C$_{10}$H$_{14}$CdN$_8$O$_2$ [P-1]; r2SCAN+rVV10 shifted to the HSE06 gap; direct optical absorption onset E$_{onset}$ at 1 μm⁻¹: 6.14 eV; calculated blueshift of the absorption onset from the bandgap: 0.12 eV; direct optical absorption onset E$_{onset}$ at 10 μm⁻¹: 6.24 eV; direct contribution to the absorption coefficient at 589 nm: 0.00 per μm; ideal solar cell efficiency for a 0.5 μm thick absorber with direct absorption only: 0.0 %
CsEuBr$_3$ (cesium europium tribromide) [Pnma]; r2SCAN+rVV10 shifted to the HSE06 gap; direct optical absorption onset E$_{onset}$ at 1 μm⁻¹: 3.48 eV; calculated blueshift of the absorption onset from the bandgap: 0.16 eV; direct optical absorption onset E$_{onset}$ at 10 μm⁻¹: 4.17 eV; direct contribution to the absorption coefficient at 589 nm: 0.00 per μm; ideal solar cell efficiency for a 0.5 μm thick absorber with direct absorption only: 1.4 %